Calculated properties

With r²SCAN, we obtain for an H atom (neighbours Ga at 1.52 Å (which has 3 O); nearest O at 2.62 and 2.70 Å) at an O vacancy holding one H (charge 0; as H on metal; the missing O was bonded to 3 Ga; nearest metals Ga at 1.5 Å, Ga at 2.9 Å, Ga at 3.1 Å, Ga at 3.2 Å and Ga at 3.3 Å) in Ga-Zn-O in the amorphous phase (Ga:Zn at. ratio 5:1) (remark: not checked against measurements; a learned potential made the glass; this form is never the stable one in HSE06) an isotropic ¹H hyperfine coupling of 1.6 MHz, a principal ¹H hyperfine value (smallest in size) of 0.4 MHz, a principal ¹H hyperfine value (middle in size) of 1.1 MHz and a principal ¹H hyperfine value (largest in size) of 3.3 MHz. Calculations on an H atom (neighbours Zn at 1.66 Å (which has 4 O), In at 2.15 Å (5 O), In at 2.36 Å (5 O); nearest O at 2.42 and 2.47 Å) at an O vacancy with one H 2.9 Å away (charge 0; as H on metal; the missing O was bonded to 2 In, 1 Ga and 1 Zn; the metals nearest to the vacant site are Ga at 1.6 Å, In at 2.2 Å, In at 2.3 Å, Zn at 2.4 Å and Ga at 3.2 Å) in a-InGaZnO (In:Ga:Zn = 3:1:1) with r²SCAN (remark: not checked against measurements; a learned potential made the glass; the structure isn't a minimum in HSE06; it may ionize in a larger cell; this form is never the stable one in HSE06) yield an isotropic ¹H hyperfine coupling of 60.3 MHz, a principal ¹H hyperfine value (smallest in size) of 58.8 MHz, a principal ¹H hyperfine value (middle in size) of 59.2 MHz and a principal ¹H hyperfine value (largest in size) of 63.0 MHz. With r²SCAN, we obtain for an H atom (neighbours Ga at 1.56 Å (which has 3 O); nearest O at 2.41 and 2.62 Å) at an O vacancy holding one H (charge 0; as H on metal; the missing O was bonded to 3 Ga; nearest metals Ga at 1.8 Å, Ga at 2.3 Å, Ga at 2.8 Å, Ga at 3.1 Å and Ga at 3.6 Å) in amorphous Ga2O3 (remark: not checked against measurements; a learned potential made the glass; this form is never the stable one in HSE06) an isotropic ¹H hyperfine coupling of 4.7 MHz, a principal ¹H hyperfine value (smallest in size) of 3.7 MHz, a principal ¹H hyperfine value (middle in size) of 3.8 MHz and a principal ¹H hyperfine value (largest in size) of 6.5 MHz. Calculations on an H atom (neighbours Zn at 1.77 Å (which has 3 O), In at 1.88 Å (4 O); nearest O at 2.80 and 2.83 Å) at an O vacancy with one H 3.1 Å away (charge 0; as H on metal; the missing O was bonded to 1 In, 1 Ga and 1 Zn; the metals nearest to the vacant site are In at 1.7 Å, Zn at 2.2 Å, Zn at 3.2 Å, In at 3.4 Å and Ga at 3.4 Å) in low-density amorphous structure of InGaZnO4 at 4.75 grams per cubic centimetre with LAK on r2SCAN geometries (remark: not checked against measurements; a learned potential made the glass; this form is never the stable one in HSE06) yield an isotropic ¹H hyperfine coupling of 25.2 MHz, a principal ¹H hyperfine value (smallest in size) of 23.6 MHz, a principal ¹H hyperfine value (middle in size) of 24.2 MHz and a principal ¹H hyperfine value (largest in size) of 27.8 MHz. With LAK on r2SCAN geometries, we obtain for an H atom (neighbours Ga at 1.58 Å (which has 3 O); nearest O at 2.79 and 2.84 Å) at an O vacancy holding one H (charge 0; as H on metal; the missing O was bonded to 3 Ga; nearest metals Ga at 2.2 Å, Ga at 2.3 Å, Ga at 2.4 Å, Ga at 2.7 Å and Zn at 3.0 Å) in Ga-Zn-O in the amorphous phase (Ga:Zn at. ratio 2:1) (remark: not checked against measurements; a learned potential made the glass; this form is never the stable one in HSE06) an isotropic ¹H hyperfine coupling of 38.3 MHz, a principal ¹H hyperfine value (smallest in size) of 35.1 MHz, a principal ¹H hyperfine value (middle in size) of 36.9 MHz and a principal ¹H hyperfine value (largest in size) of 42.9 MHz. With r²SCAN, we obtain for an H atom (neighbours Zn at 1.67 Å (which has 3 O), In at 2.14 Å (5 O); nearest O at 2.39 and 2.71 Å) at an O vacancy with one H 2.0 Å away (charge 0; as H on metal; the missing O was bonded to 3 In and 1 Zn; the metals nearest to the vacant site are In at 1.9 Å, Ga at 1.9 Å, In at 2.5 Å, In at 3.0 Å and Zn at 3.0 Å) in a-InGaZnO (In:Ga:Zn = 4:1:1) (remark: not checked against measurements; a learned potential made the glass; the structure isn't a minimum in HSE06; it may ionize in a larger cell; this form is never the stable one in HSE06) an isotropic ¹H hyperfine coupling of 97 MHz, a principal ¹H hyperfine value (smallest in size) of 95.0 MHz, a principal ¹H hyperfine value (middle in size) of 95.0 MHz and a principal ¹H hyperfine value (largest in size) of 102 MHz. Calculations on an H atom (neighbours Ga at 1.63 Å (which has 4 O), Ga at 2.00 Å (5 O); nearest O at 2.41 and 2.53 Å) at an O vacancy with one H 4.0 Å away (charge 0; as H on metal; the missing O was bonded to 2 In and 2 Ga; the metals nearest to the vacant site are In at 1.7 Å, Zn at 1.8 Å, Ga at 2.2 Å, Ga at 3.2 Å and Ga at 3.6 Å) in a-InGaZnO (In:Ga:Zn = 2:3:1) with r²SCAN (remark: not checked against measurements; a learned potential made the glass; it may ionize in a larger cell; this form is never the stable one in HSE06) yield an isotropic ¹H hyperfine coupling of 31.4 MHz, a principal ¹H hyperfine value (smallest in size) of 30.4 MHz, a principal ¹H hyperfine value (middle in size) of 30.8 MHz and a principal ¹H hyperfine value (largest in size) of 33.1 MHz. Calculations on an H atom (neighbours Ga at 1.58 Å (which has 3 O), Zn at 1.76 Å (3 O); nearest O at 2.44 and 2.60 Å) at an O vacancy holding one H (charge 0; as H on metal; the missing O was bonded to 2 Ga and 1 Zn; nearest metals Ga at 1.8 Å, Ga at 1.8 Å, Zn at 1.9 Å, Zn at 3.3 Å and Zn at 3.4 Å) in amorphous Ga-Zn oxide (Ga:Zn = 1:5) with r²SCAN (remark: not checked against measurements; a learned potential made the glass; it may ionize in a larger cell; this form is never the stable one in HSE06) yield an isotropic ¹H hyperfine coupling of 106 MHz, a principal ¹H hyperfine value (smallest in size) of 101 MHz, a principal ¹H hyperfine value (middle in size) of 102 MHz and a principal ¹H hyperfine value (largest in size) of 114 MHz. With LAK on r2SCAN geometries, we obtain for an H atom (neighbours Zn at 1.68 Å (which has 3 O), Zn at 1.77 Å (3 O), In at 2.44 Å (4 O); nearest O at 2.59 and 2.69 Å) at an O vacancy with one H 2.0 Å away (charge 0; as H on metal; the missing O was bonded to 1 In, 1 Ga and 1 Zn; the metals nearest to the vacant site are Ga at 1.7 Å, In at 2.3 Å, Zn at 2.6 Å, Zn at 2.9 Å and Ga at 3.4 Å) in a-InGaZnO (In:Ga:Zn = 2:1:1) (remark: not checked against measurements; a learned potential made the glass; this form is never the stable one in HSE06) an isotropic ¹H hyperfine coupling of 87.4 MHz, a principal ¹H hyperfine value (smallest in size) of 83.8 MHz, a principal ¹H hyperfine value (middle in size) of 85.4 MHz and a principal ¹H hyperfine value (largest in size) of 93.2 MHz. With r²SCAN, we obtain for an H atom (neighbours Ga at 1.59 Å (which has 3 O); nearest O at 2.50 and 2.60 Å) at an O vacancy with one H 3.5 Å away (charge 0; as H on metal; the missing O was bonded to 1 In, 1 Ga and 2 Zn; the metals nearest to the vacant site are In at 1.7 Å, In at 2.2 Å, In at 2.3 Å, Zn at 2.9 Å and Ga at 3.4 Å) in a-InGaZnO (In:Ga:Zn = 4:2:3) (remark: not checked against measurements; a learned potential made the glass; this form is never the stable one in HSE06) an isotropic ¹H hyperfine coupling of 6.9 MHz, a principal ¹H hyperfine value (smallest in size) of 5.7 MHz, a principal ¹H hyperfine value (middle in size) of 6.3 MHz and a principal ¹H hyperfine value (largest in size) of 8.7 MHz. With r²SCAN, we obtain for an H atom (neighbours Ga at 1.54 Å (which has 3 O); nearest O at 2.26 and 2.53 Å) at an O vacancy with one H 3.9 Å away (charge 0; as H on metal; the missing O was bonded to 1 In and 2 Ga; the metals nearest to the vacant site are Ga at 1.4 Å, In at 2.2 Å, In at 2.5 Å, In at 2.6 Å and In at 3.6 Å) in In-Ga-O in the amorphous phase (In:Ga at. ratio 3:1) (remark: not checked against measurements; a learned potential made the glass; this form is never the stable one in HSE06) an isotropic ¹H hyperfine coupling of 19.3 MHz, a principal ¹H hyperfine value (smallest in size) of 17.8 MHz, a principal ¹H hyperfine value (middle in size) of 18.9 MHz and a principal ¹H hyperfine value (largest in size) of 21.4 MHz. Calculations on an H atom (neighbours Ga at 1.62 Å (which has 3 O), Zn at 1.82 Å (3 O); nearest O at 2.81 and 2.84 Å) at an O vacancy holding one H (charge 0; as H on metal; the missing O was bonded to 1 Ga and 3 Zn; nearest metals Ga at 1.7 Å, Zn at 2.0 Å, Zn at 2.8 Å, Zn at 3.1 Å and Ga at 3.5 Å) in Ga-Zn-O in the amorphous phase (Ga:Zn at. ratio 1:2) with HSE06 on r2SCAN geometries (remark: not checked against measurements; a learned potential made the glass; the structure isn't a minimum in HSE06; it may ionize in a larger cell; this form is never the stable one in HSE06) yield an isotropic ¹H hyperfine coupling of 3.6 MHz, a principal ¹H hyperfine value (smallest in size) of 2.4 MHz, a principal ¹H hyperfine value (middle in size) of 2.5 MHz and a principal ¹H hyperfine value (largest in size) of 5.8 MHz.